Computed values

- PrAlH$_6$ in R$\bar{3}$m, #166, negative charge carriers (e⁻): HSE06 peak relaxation-time-normalized power factor at room temperature 14 ×10¹⁰ W/(m K² s), peak relaxation-time-normalized power factor at 600 K 45 ×10¹⁰ W/(m K² s), peak relaxation-time-normalized power factor at 900 K 89 ×10¹⁰ W/(m K² s)